With GGA-PBEsol, we obtain for Al2Sr (11-20) in #191 (13.9 Å slab) a density of states within about 0.2 eV of the Fermi level of 0.747 states/eV per atom.
With rVV10, we obtain for CsCl-type SbU a density of states within about 0.2 eV of the Fermi level of 1.437 states/eV per atom, a mean Fermi velocity of 1.323 10⁵ m/s, a spin polarisation near the Fermi level of 82.98 % and a largest spin moment on one atom of 2.542 μB. When SbU (rock-salt, Fm-3m) is measured, the ordered moment is 2.82 μB (for U, neutron scattering).
With r2SCAN meta-GGA, we obtain for InLa5Se4 in #87 a density of states within about 0.2 eV of the Fermi level of 0.451 states/eV per atom.
Calculations on CaIn4MgNi2 (010) in #38 (6.3 Å slab) with HSE06 hybrid DFT yield a density of states within about 0.2 eV of the Fermi level of 0.492 states/eV per atom.
With HSE06 hybrid DFT, we obtain for Ga5MnSc6 (001) in #71 (20.8 Å slab) a density of states within about 0.2 eV of the Fermi level of 0.263 states/eV per atom.
Calculations on AgInY4 (110) in #123 (10.0 Å slab) with GGA-PBEsol yield a density of states within about 0.2 eV of the Fermi level of 1.306 states/eV per atom.
With HSE06 hybrid DFT, we obtain for a (0001) surface slab of AgPd2Sc4 (~15 Å thick, indexed on the ordered crystal's axes, outermost Sc replaced by Lu) a density of states within about 0.2 eV of the Fermi level of 0.651 states/eV per atom.
With rVV10, we obtain for a 2D sheet of Mo2S5SeTi in #8 (2-layer slab) a density of states within about 0.2 eV of the Fermi level of 0.428 states/eV per atom.
With DFT-LDA, we obtain for the (010) surface of La2Co2Ge2N in C2/m (5.9 Å film) a density of states within about 0.2 eV of the Fermi level of 0.933 states/eV per atom.
With GGA-PBEsol, we obtain for a (110) film of HfFeRhAl (about 9 Å thick, with Ga for the outermost Al) a density of states within about 0.2 eV of the Fermi level of 0.681 states/eV per atom, a spin polarisation near the Fermi level of -46.03 % and a largest spin moment on one atom of 1.594 μB.
Calculations on ordered Ba0.75Sr0.25 (100) in #12 (15.3 Å slab) with vdW-DF yield a density of states within about 0.2 eV of the Fermi level of 1.152 states/eV per atom.
With r2SCAN meta-GGA, we obtain for NiPd2 in #12 a density of states within about 0.2 eV of the Fermi level of 0.927 states/eV per atom, a spin polarisation near the Fermi level of -71.09 % and a largest spin moment on one atom of 1.029 μB.
Calculations on Sb2SrTi (11-20) in #166 (6.2 Å slab) with GGA-PBEsol yield a density of states within about 0.2 eV of the Fermi level of 0.940 states/eV per atom.
Calculations on the (100) surface of Rh3In in Pmmn (6.8 Å film) with rMS-RPBEl yield a density of states within about 0.2 eV of the Fermi level of 1.216 states/eV per atom.
Calculations on ordered Hf0.5Zr0.5As0.5P0.5 (11-20) in #187 (9.2 Å slab) with r2SCAN meta-GGA yield a density of states within about 0.2 eV of the Fermi level of 0.426 states/eV per atom.
Calculations on the (110) surface of TiTa4W5 in P4/mmm (4.5 Å film) with GGA-PBEsol (remark: doubtful) yield a density of states within about 0.2 eV of the Fermi level of 1.494 states/eV per atom.
With DFT-LDA, we obtain for BiN2Sc4Sn (11-20) in #187 (8.3 Å slab) a density of states within about 0.2 eV of the Fermi level of 0.659 states/eV per atom.
Calculations on Ag3Y4Zn (110) in #123 (5.0 Å slab) with HSE06 hybrid DFT (remark: doubtful) yield a density of states within about 0.2 eV of the Fermi level of 0.816 states/eV per atom.
Calculations on Au4Ti in #87 with MS-B86bl yield a density of states within about 0.2 eV of the Fermi level of 0.608 states/eV per atom.
Calculations on the (100) surface of ThCuPO in P4/nmm (5.8 Å film) with BEEF-vdW yield a density of states within about 0.2 eV of the Fermi level of 0.257 states/eV per atom.
Calculations on a (100) surface slab of Mo2Ta3W (around 9 Å in thickness, indices relative to the ordered structure's axes) with r2SCAN meta-GGA yield a density of states within about 0.2 eV of the Fermi level of 0.803 states/eV per atom.
Calculations on AgCu in #11 with GAM yield a density of states within about 0.2 eV of the Fermi level of 0.265 states/eV per atom.
With MS-PBEl, we obtain for Au5Cu4Mg (101) in #123 (12.4 Å slab) a density of states within about 0.2 eV of the Fermi level of 0.326 states/eV per atom.
Calculations on C4CrMo3 in #44 with GGA-PBEsol yield a density of states within about 0.2 eV of the Fermi level of 0.257 states/eV per atom.